First-principles data

crystal  space group  case  theory  remark  result
second intermediate in the aqueous cleavage of the Si-Si bond of SiF-Si across the dimer of a nine-atom cage cut from Si(100) and capped with H (a cluster model of silicon) by HF  -  3 further explicit waters, etchant at 1 mol/L, associative path; at this point: with the bond broken and a new group on the center  B3LYP-D4/C-PCM  -  d(Si–Si) for the bond to the leaving group 4.315 angstrom
amorphous HfO$_{2}$ with a surface OH density of 6.7 nm⁻²  -  band of the bend of OH bonded to two Hf (the highest in wavenumber of 5 such; one mode per cell), 1.2 nm² surface cell  DFT-PBEsol  such values missed their lab check in r2SCAN+rVV10; one small patch, and a learned potential made the glass  wave number (harmonic) 1293 1/cm
bixbyite In2O3  Ia-3  Ni on In's site, in its lowest form at each charge  DFT-HSE06  not checked against measurements  V$_{rel}$ (q = +1, E$_{F}$ = VBM) -12.6 Å3; Ω$_{rel}$ for q = +1 with E$_{F}$ at the conduction-band minimum -6.6 Å3; sensitivity of the defect formation energy to biaxial tensile strain in the (001) plane, charge state +1, electron chemical potential at the VBM 137 meV/%; rate of change of the formation energy with uniaxial-stress tensile strain along [110], q = +1, Fermi energy at the valence band edge, lowest value over orientations 28 meV/%; max ∂E$_{form}$/∂ε for [110] uniaxial stress, tension positive, maximum taken over orientations, charge state q = +1, ε$_{F}$ = VBM 65 meV/%
NH$_{2}$-functionalized (101) face of α-cristobalite SiO$_{2}$ (4.9 groups/nm²)  -  band of the wag of NH2 bonded to Hf and Si (the higher in wavenumber of 2 such; one mode per cell) at the reacting site after the step N-H* + HfCl4 → N-HfCl3* + HCl, 1.6 nm² surface cell  DFT-PBEsol  not checked against measurements; one of several forms of this termination; the product may have lower forms  per-cell infrared absorption intensity for light polarized normal to the surface 82 km/mol
Ta((CH3)3CN)(N(CH3)2)N adsorbed on N-terminated ε-TaN(10-11)  -  -  r²SCAN+rVV10//rev-vdW-DF2  the same calculation in rev-vdW-DF2 missed its lab check  ΔE$_{form}$ (ref. Ta(s), CH$_{4}$(g), NH$_{3}$(g), H$_{2}$(g)) 0.54 eV
diamond cubic Si  Fd-3m  N on Si's site next to Sn on Si's site, charge 0, C3v symmetry, local vibrational mode: the only one, 2-fold degenerate  DFT-r2SCAN  -  mode kinetic energy fraction on the defect N 0.77; squared amplitude of the normalised mass-weighted eigenvector on a Si atom 1.87 Å from the defect N, larger of 2 such values 0.07; kinetic energy fraction of the mode localized on the smaller contributor of the 2 Si neighbors at 1.87 Å from the defect N 0.07; fractional contribution to the mode kinetic energy from a Si neighbour 1.88 Å away from the N of the defect 0.07
electron-impact ion-pair formation from gas-phase RuH$_{2}$(CO) giving RuH(CO)⁺ and H⁻  -  -  B2GP-PLYP-D3(BJ)//ωB97X-D3(BJ)  not checked against measurements  thermochemical threshold E$_{th}$(0 K) 10.52 eV
4H-SiC  P6$_{3}$mc  In substituting for Si (In$_\text{Si}$), 4H polytype, charge 0, spin 1/2, on the hexagonal site of Si, about C1 symmetry, nucleus: C with 4 Si at 1.89 to 1.90 Å, 2.89 Å from the atom with the most spin  r²SCAN on HSE06 geometries  -  site spin magnetisation (Voronoi-cell integration) 0.092 electrons